When CdSnTe2 (P4mm) is calculated with LDA, the density of states within about 0.2 eV of the Fermi level is 0.491 states/eV per atom and the mean Fermi velocity is 4.641 10⁵ m/s.

When GeMoSi (I4mm) (ε_biax = +2.4% in the (001) plane, all other strains zero) is calculated with SCAN (remark: doubtful), the density of states within about 0.2 eV of the Fermi level is 0.071 states/eV per atom.

When Ga5Pb3 (C222) is calculated with MS2, the density of states within about 0.2 eV of the Fermi level is 0.448 states/eV per atom.

We ran WC on C2Zr3 (P6_3/mmc) and found that its density of states within about 0.2 eV of the Fermi level is 0.216 states/eV per atom.